Simulation summary

low kalsilite (AlKSiO₄) was studied in DD-r2SCANH, where its excess of the smallest direct bandgap over the fundamental bandgap at the DD-r2SCANH level equals 0.09 eV.

rhombohedral Ac₂AgKSe₄ (R3̄m) was studied in r²SCAN, where its calculated Eg^dir equals 2.70 eV.